Task: estimate the GGA-PBEsol result for La2PAs (R-3m).
Answer: bulk modulus K 75 GPa